Formula; System; Theory; Remark; ¹⁷O quadrupole coupling C_Q (eQV_zz/h) [MHz]; Quadrupole asymmetry parameter η
InGaZnO₄ in the amorphous state; "O atom (bonded to 2 Ga and 2 Zn; to 3 Ga and 1 Zn without the defect; 1.83 Å from the defect) at an O vacancy (charge +2; the missing O was bonded to 2 Ga and 1 Zn; nearest metals Zn at 1.6 Å, Ga at 2.3 Å, Ga at 2.3 Å, Ga at 2.6 Å and Ga at 3.2 Å)"; DFT (r2SCAN); "such values missed their lab check; a learned potential made the glass"; -1.02; 0.88